{"formula": "In_5 on clean Si(100)-p(2×2) with buckled dimers", "case": "most stable three-dimensional or standing geometry", "xc": "r2SCAN+rVV10", "closest In···In contact within the cluster [Å]": 2.80, "min. distance to a surface silicon atom [Å]": 2.64, "m_s of the cluster (Hirshfeld, net) [Bohr magnetons]": 0.3, "cluster–support adhesion energy, E_adh (gas-phase cluster fixed in the adsorbed geometry as reference, positive for binding) [eV]": 10.22}
{"formula": "an O vacancy near the interface of orthorhombic Hf0.5Zr0.5O2(100) on amorphous Al2O3", "case": "2.9 Å into the amorphous Al2O3 from interface 2, at a site bonded to 3 Al", "xc": "HISS", "remark": "one site in one model; a metastable level in HSE06; the same calculation in HSE06 missed its lab check", "ε(+1/0) above the valence band of orthorhombic-phase Hf0.5Zr0.5O2 [eV]": 4.55}
{"formula": "monoclinic gallia", "case": "Sb_Ga center, 6-fold O-coordinated Ga site, mean distance 2.00 Å, total magnetic moment 0 μB for q = +2 and 1 μB for q = +1", "xc": "HSE06", "remark": "one charge is never the lowest (negative U); from an extrapolated curve; such barriers missed their lab check, and real ones can be far lower", "E_b,n (classical, CC diagram, q = +2 before capture) [eV]": 0.08, "Marcus barrier for electron capture in charge state +2 [eV]": 0.11}
{"formula": "monoclinic ordered In0.125Al0.875N", "sg": "No. 8", "case": "Pd_i center, alloy with an ordered atomic arrangement", "xc": "r2SCAN", "remark": "the spin is unsure; a lower state may be missing", "number of singly occupied orbitals in the +4 charge state": 0.0, "number of singly occupied orbitals in the +3 charge state": 1, "number of singly occupied orbitals in the +2 charge state": 2, "number of singly occupied orbitals in the +1 charge state": 1, "number of singly occupied orbitals in the 0 charge state": 0.0, "μ_Pd in the PAW sphere at defect charge state q = +3 [Bohr magnetons]": 0.47}